Computed values

Within DFT-LDA, Mg2HgPb in Fm-3m is found to have a ΔHf of -0.2 eV per atom.
Within DFT (PBEsol), Be3Cd2Zn2Te7 in R3m is found to have a ΔHf of -0.3 eV per atom.
Within r2SCAN meta-GGA, PtPN in P213 is found to have a ΔHf of -0.4 eV per atom.
Within r2SCAN meta-GGA, CaMgC3 in Pmn21 is found to have a ΔHf of -0.1 eV per atom.
AuGeP2 in I-42d was studied in DFT (PBEsol), where its ΔHf equals 0.0 eV per atom.
Within r2SCAN+D3(BJ), Sr2Bi2O7 in Imma is found to have a ΔHf of -1.9 eV per atom.
Within SevenNet-0 (machine-learned potential), Mg3ZnGa2Al3 in P-62m is found to have a ΔHf of -0.1 eV per atom.
Ti4Cu in I4/m was studied in HSE06 hybrid DFT, where its ΔHf equals 0.1 eV per atom.
BAs in Fm-3m was studied in PET-OMat-S (machine-learned potential), where its ΔHf equals 0.9 eV per atom.
Within SevenNet-0 (machine-learned potential), NiCuIn in Imma is found to have a ΔHf of 0.0 eV per atom.
Within HSE06 hybrid DFT, Cu3Sn in I4/mmm is found to have a ΔHf of 0.0 eV per atom. When Cu3Sn (ε) is measured, the formation enthalpy is -31 kJ/mol (298 K).
TiMoCAs in P63mc was studied in r2SCAN-L, where its ΔHf equals -0.6 eV per atom.
Within DFT-LDA, BaSrPb2O6 in Imm2 is found to have a ΔHf of -2.1 eV per atom.
Within RPA@r2SCAN, L11 PtCu in R-3m is found to have a ΔHf of -0.2 eV per atom.
KAlSi in P-6m2 was studied in r2SCAN meta-GGA, where its ΔHf equals -0.1 eV per atom.
Within PET-OMat-S (machine-learned potential), BaRhIrGa2 in I-4m2 is found to have a ΔHf of -0.6 eV per atom.
Within optB88-vdW, Ti3Ru2CoAl3 in P-62m is found to have a ΔHf of -0.6 eV per atom.
ZrAlB4 in Pmma (2 + 2 superlattice) was studied in r2SCAN meta-GGA, where its ΔHf equals -0.5 eV per atom.
SrMgIn2 in Fm-3m was studied in HSE06 hybrid DFT, where its ΔHf equals -0.3 eV per atom.
Lu2Rh3Ge in R-3m was studied in MACE-MPA-0 (machine-learned potential), where its ΔHf equals -1.0 eV per atom.
Within DFT-LDA, Sc2SnN in R-3m (remark: doubtful: it includes the strain energy of another functional's geometry) is found to have a ΔHf of -1.5 eV per atom.
Within DFT (PBEsol), RuCuIn in P4/nmm is found to have a ΔHf of 0.1 eV per atom.
Ca2Al3 in Fdd2 was studied in r2SCAN meta-GGA, where its ΔHf equals -0.3 eV per atom.
Within PET-OMat-S (machine-learned potential), TaNb2Mo5 in I4/mmm is found to have a ΔHf of -0.1 eV per atom.